r2SCAN+D4 gives the (001) surface of Nb2VS9 [P21/m] an ionization potential (IP) of 5.03 eV. r2SCAN+rVV10 predicts that the (001) surface of KTlBr4 [I41/a] has an ionization potential (IP) of 7.28 eV. r2SCAN+rVV10 predicts that a (0001) slab of Rb<sub>2</sub>Sr<sub>2</sub>Au<sub>3</sub>Bi [R-3m, No. 166] has an ionization potential (IP) of 2.23 eV. r2SCAN+rVV10 predicts that a (010) slab of aluminium oxybromide [Pca2<sub>1</sub>, No. 29] has an ionization potential (IP) of 7.17 eV. r2SCAN+rVV10 gives a (0001) slab of AlGeSe [P-3m1, No. 164] an ionization potential (IP) of 4.46 eV. r2SCAN meta-GGA gives a (11-20) slab of Bi<sub>6</sub>IrO<sub>12</sub> [R-3, No. 148] an ionization potential (IP) of 4.60 eV. r2SCAN+rVV10 predicts that a (001) slab of keutschite (AgCu<sub>2</sub>AsS<sub>4</sub>) has an ionization potential (IP) of 5.25 eV. r2SCAN+rVV10 predicts that a (011) slab of magnesium cyanamide [Pnma, No. 62] has an ionization potential (IP) of 6.05 eV. r2SCAN+U+rVV10 predicts that a (100) slab of CdMnGeO<sub>4</sub> [Pnma, No. 62] has an ionization potential (IP) of 5.09 eV. r2SCAN+rVV10 predicts that a (100) slab of K<sub>5</sub>AgO<sub>2</sub>S [P4/mmm, No. 123] has an ionization potential (IP) of 2.94 eV. r2SCAN meta-GGA predicts that a (100) slab of SbO<sub>2</sub>F [P2<sub>1</sub>/c, No. 14] has an ionization potential (IP) of 9.83 eV. r2SCAN+D4 gives a (110) slab of chalcopyrite ZnGeSb<sub>2</sub> an ionization potential (IP) of 4.73 eV. r2SCAN meta-GGA gives a (3-1-21) slab of SrNi<sub>6</sub>PtAl<sub>6</sub>O<sub>18</sub> [R-3, No. 148] an ionization potential (IP) of 4.28 eV. r2SCAN meta-GGA predicts that the (001) surface of NaFeAs [P4/nmm] has an ionization potential (IP) of 1.83 eV. r2SCAN meta-GGA gives the (11-1) surface of Ag2MgZrO4 [P2/m] an ionization potential (IP) of 5.38 eV. r2SCAN meta-GGA gives a (110) slab of Cs<sub>2</sub>LaF<sub>5</sub> [Cmcm, No. 63] an ionization potential (IP) of 6.85 eV. r2SCAN meta-GGA predicts that a (001) slab of LiAl(SeO<sub>4</sub>)<sub>2</sub> [C2, No. 5] has an ionization potential (IP) of 7.74 eV. r2SCAN meta-GGA gives a (100) slab of BaLu<sub>2</sub>Se<sub>4</sub> [Pnma, No. 62] an ionization potential (IP) of 4.57 eV. r2SCAN meta-GGA gives a (101) slab of Cs<sub>3</sub>Li<sub>2</sub>InSn<sub>3</sub> [Pnma, No. 62] an ionization potential (IP) of 1.76 eV. r2SCAN+rVV10 gives a (100) slab of scandium sesquisulfide [Fddd, No. 70] an ionization potential (IP) of 5.84 eV. r2SCAN meta-GGA gives a (112) slab of ThVO<sub>4</sub> [I4<sub>1</sub>/a, No. 88] an ionization potential (IP) of 4.44 eV. r2SCAN meta-GGA predicts that a (102) slab of MgPdW<sub>2</sub>O<sub>8</sub> [P4<sub>2</sub>/mmc, No. 131] has an ionization potential (IP) of 6.62 eV. r2SCAN meta-GGA predicts that a (001) slab of scheelite-type zirconium orthosilicate has an ionization potential (IP) of 7.71 eV. r2SCAN+rVV10 predicts that a (001) slab of Bi<sub>3</sub>Sb<sub>5</sub>Te<sub>2</sub>Se<sub>7</sub>S<sub>3</sub> [P2<sub>1</sub>/m, No. 11] has an ionization potential (IP) of 5.79 eV.